Simulation summary

Formula  Case  Theory  Remark  Binding energy E_b of the chlorine 2p3/2 level with respect to the vacuum level of the surface without adsorbates (calibrated to one measured line) [eV]
hydroxylated (-111) face of monoclinic-phase HfO2 bearing 2.3 terminal and 2.3 bridging OH groups per square nanometer  Cl atom (bonded to Si; accepting an H bond from O) of intact adsorbed SiMeCl3, coverage 0.76 per nm²  HSE06 ΔSCF on r2SCAN+rVV10 geometries  its lab check passed, but had no case like this; at best metastable, as a reacted form is lower  204.05
bare (0001) β-Si3N4  Cl atom (in Cl2Si; bonded to Si) of the adsorbed product of the step SiCl3* → SiCl2* + Cl* (earlier: Si2Cl6 dissociates at its bond to SiCl3; SiCl3 = trichlorosilyl), coverage 0.67 per nm²  r2SCAN ΔSCF on r2SCAN+rVV10 geometries  its lab check passed, but had no case like this; the surface is metastable, as it has a lower form; the product may have lower forms  205.33
hydroxylated w-ZnO(0001) with a bridging OH coverage of 5.6 nm⁻²  Cl atom (bonded to Si; accepting an H bond from O) of intact adsorbed SiH2Cl2, coverage 0.92 per nm²  HSE06 ΔSCF on r2SCAN+rVV10 geometries  its lab check passed, but had no case like this; the slab has an unscreened polarization field; the slab's own field lowers the top's lines by roughly 0.2 eV against the substrate's; at best metastable, as a reacted form is lower; a bond of the surface opens  201.46